crystal & space group & case & method & remark & result & measured \\
\hline
LaPdZn$_{2}$Si & Imm2, No. 44 & - & PET-OMat-S (machine-learned potential) & without LO-TO splitting & highest zone-center phonon 291 cm-1 & - \\
Rb$_{2}$AuBr & R3m, No. 160 & - & sX-LDA & - & calculated smallest direct gap 2.921 eV & - \\
Sc$_{2}$HfGa$_{5}$ & I4mm, No. 107 & - & PET-OMat-S (machine-learned potential) & - & shear modulus (Hill average) 24.79 GPa; Young's modulus (Hill average) 67.78 GPa; elastic constant C11 115.4 GPa; elastic constant C12 69.15 GPa; elastic constant C13 64.17 GPa; elastic constant C33 139.6 GPa & - \\
HfPdPtAu & F222, No. 22 & - & AM05 & - & density of states within about 0.4 eV of the Fermi level 0.298 states/eV per atom & - \\
BeCdHgS3 & Cm & - & PET-OMAD-S (machine-learned potential) & - & volume 21.1 Å³/atom & - \\
CdMg3ZnS2Te3 & Cm & -2.4% biaxial strain in the (001) plane & r²SCAN & - & lattice constant a 14.03 Å; lattice constant b 4.210 Å; lattice constant c 10.64 Å; density 4.173 g/cm³; mean distance to the nearest neighbour 2.515 Å; shortest distance from Te to its first shell of neighbours 2.630 Å & - \\
Mg3HgSe4 & P-43m & +2.4% biaxial strain in the (111) plane, other dimensions held & r2SCAN0 & - & calculated smallest direct gap 2.934 eV & - \\
Ga$_{6}$N$_{5}$As & P31m, No. 157 & - & GGA-PBEsol & doubtful & static dielectric constant 13.0 & - \\
Sc$_{4}$Se$_{3}$SCl$_{4}$ & Fmm2, No. 42 & +1% biaxial strain in the (001) plane & r2SCAN+D3(BJ) & - & volume 24.5 Å³/atom & - \\
Ti2Pd3Ag & P4mm & - & MACE-MPA-0 (machine-learned potential) & - & elastic constant C44 67.17 GPa; Poisson's ratio (Hill average) 0.355 & - \\
Ti$_{4}$Zn & I4/mmm, No. 139 & -2.4% biaxial strain in the (100) plane & DFT-LDA & - & density of states within about 0.2 eV of the Fermi level 1.298 states/eV per atom & - \\
fluorite-type LaH2 & Fm-3m & - & HSE & - & density of states within about 0.4 eV of the Fermi level 0.247 states/eV per atom & - \\
Sr4La2AlInO2 & I4/mmm & - & r²SCAN & without LO-TO splitting & highest zone-center phonon 336 cm-1 & - \\
ScWN$_{3}$ & P2$_{1}$/m, No. 11 & - & GGA-PBEsol & - & calculated band gap 1.08 eV & - \\
GaAl$_{4}$N$_{2}$As$_{3}$ & I-4m2, No. 119 & - & r²SCAN & - & volume 16.8 Å³/atom & - \\
YAuTe$_{2}$ & R-3m, No. 166 & - & evGW0@r2SCAN & - & calculated smallest direct gap 2.683 eV & - \\
RhAl$_{3}$S$_{6}$ & R-3, No. 148 & - & r²SCAN & without LO-TO splitting & highest zone-center phonon 398 cm-1 & - \\
Ti$_{2}$Cu$_{4}$Ni$_{2}$B & I4/mmm, No. 139 & - & GGA-PBEsol & - & calculated band gap 0.00 eV & - \\
CdZn$_{2}$S$_{2}$Se & I-4m2, No. 119 & - & DFT-LDA & - & formation energy -0.76 eV/atom & - \\
Mg$_{4}$TaNbN$_{6}$ & Cm, No. 8 & at 5 GPa & r²SCAN & - & lowest optical phonon at the zone centre (negative if imaginary) 126.1 cm⁻¹; mean electronic relative permittivity 5.864; long-wavelength refractive index (mean over directions) 2.421 & - \\
Cu$_{6}$MgAl & P-6m2, No. 187 & - & PET-OMAD-S (machine-learned potential) & - & volume 12.4 Å³/atom & - \\
Lu$_{3}$TaO$_{7}$ & C222$_{1}$, No. 20 & - & r²SCAN & - & lowest optical phonon at the zone centre (negative if imaginary) 65.81 cm⁻¹; mean electronic relative permittivity 4.285; long-wavelength refractive index (mean over directions) 2.070 & - \\
Co$_{2}$Si$_{2}$Ge & P-3m1, No. 164 & on the lattice of Co2Ga2Ge & TM & - & density of states within about 0.2 eV of the Fermi level 0.389 states/eV per atom & - \\
ZrIrCoAl & F-43m, No. 216 & - & SevenNet-l3i5 (machine-learned potential) & - & volume 15.3 Å³/atom & - \\
BTe & R-3m, No. 166 & - & r2SCAN+D4 & - & calculated band gap 1.65 eV & - \\
MgZrRuCu & P4mm, No. 99 & - & GGA-PBEsol & - & shear modulus (Hill average) 48.17 GPa; Young's modulus (Hill average) 126.6 GPa; elastic constant C11 181.6 GPa; elastic constant C12 97.73 GPa; elastic constant C13 83.65 GPa; elastic constant C33 140.4 GPa & - \\
lithium zinc bromide (Li$_{2}$ZnBr$_{4}$) & P-42m, No. 111 & - & PBEsol+U+D3(BJ)-ATM & - & elastic Debye temperature 153.9 K & - \\
TlNbOBr$_{4}$ & C2, No. 5 & at 2 GPa & rev-vdW-DF2 & - & volume 25.5 Å³/atom & - \\
sodium indate (NaInO$_{2}$) & I-42d, No. 122 & - & HISS & doubtful: it relaxed to a cell whose proportions differ from the given one's by over 8% & lowest optical phonon at the zone centre (negative if imaginary) 151.1 cm⁻¹ & - \\
barium aluminate (BaAl$_{2}$O$_{4}$) & I4$_{1}$/a, No. 88 & - & GGA-PBEsol & - & formation energy -2.69 eV/atom & BaAl2O4 (P63): formation enthalpy -557.88 kcal/mol (298 K) \\
ZrTiBr8 & P2 & on the lattice of HfZrBr8 & HSE06+D3 & - & mean distance to the nearest neighbour 2.479 Å; mean distance from the Ti site to its 6 nearest neighbours 2.531 Å & - \\
Cs$_{2}$SN$_{2}$ & R-3m, No. 166 & - & AM05 & - & elastic Debye temperature 172.7 K & - \\